{"compound": "O vacancy near the interface of SiO2 on the ±c polar faces of 4H-SiC", "system": "2.5 Å into the amorphous SiO2 from interface 2, the C face, (000-1), of 4H-SiC against SiO2, at a site bonded to 2 Si", "method": "r²SCAN", "remark": "one site in one model; one charge is only metastable; the same calculation in HSE06 missed its lab check", "position of the +2/0 charge transition level relative to the valence-band maximum of 4H-SiC [eV]": -0.05, "position of the +1/0 charge transition level relative to the valence-band maximum of 4H-SiC [eV]": -0.44, "position of the 0/-1 charge transition level relative to the valence-band maximum of 4H-SiC [eV]": 3.20, "position of the -1/-2 charge transition level relative to the valence-band maximum of 4H-SiC [eV]": 3.65}